First-principles data

MgLa2GaN (P4/mmm); HSE06; volume: 23 Å³/atom
ordered PbSe0.8Te0.2 (#71); PBEsol; volume: 29 Å³/atom
intermetallic Gd3Pd5RhIn3 (#44); HSE06; volume: 20 Å³/atom
intermetallic IrRu3 (#65); r2SCAN; volume: 14 Å³/atom
Lu6In3PN2 (#12); HSE06; volume: 21 Å³/atom
beta1-Cu3Al (Fm-3m), -1% uniaxial strain along [001]; PET-OMAD-S (machine-learned potential); volume: 12 Å³/atom
intermetallic HfFeIrIn (#216), -2.4% equibiaxial strain in (110); PBEsol; volume: 15 Å³/atom
ordered In0.5Ga0.5S (#160), -0.5% axial strain in the [0001] direction; rVV10; volume: 25 Å³/atom
intermetallic Mn2Fe7 (#162); TM (remark: not the ground state; doubtful: the cells may be in different spin or electronic states, so their differences needn't come from the stated change); volume: 10 Å³/atom
HfCoP (hafnium cobalt phosphide) (#187); HISS+SOC; volume: 14 Å³/atom
Na2LiRhH6 (P-3m1); r2SCAN; volume: 12 Å³/atom
intermetallic Sr2NiAu3Zn4 (#38); AM05; volume: 20 Å³/atom
intermetallic MgNb2Rh3 (#123); HISS; volume: 15 Å³/atom
Cs2H2SeS (#6); AM05; volume: 33 Å³/atom
CsKAuBi (Ama2); r2SCAN+D3(BJ); volume: 39 Å³/atom
CsRb3K2Tl2Te4 (#6); PET-OMat-S (machine-learned potential); volume: 49 Å³/atom
CaSiPAs (#24); mBEEF; volume: 23 Å³/atom
intermetallic Sc2CoPd (#123); HISS; volume: 17 Å³/atom
KScGeBr3Cl3 (#1); r2SCAN; volume: 32 Å³/atom
Hf2ZrRuN4 (hafnium zirconium ruthenium nitride) (#187); r2SCAN; volume: 11 Å³/atom
B7P2As3Sb2 (#160); GFN1-xTB (tight binding); volume: 14 Å³/atom
intermetallic NiCuAl (#44); optPBE-vdW; volume: 12 Å³/atom
Zr4CdSiC2 (#187); r2SCAN; volume: 17 Å³/atom
Sc2Zr2Cd (I4/mmm); r2SCAN; volume: 23 Å³/atom